Computed values

- K₄CdV₅O₁₅Cl [P4]: the study of doping limits (r²SCAN, against HSE06's band edges) n-type Fermi-level limit below E_C 0.06 eV
- hexagonal Pd₂Ge [P-62m]: DFT-PBEsol shear modulus μ 44 GPa, tensile modulus 121 GPa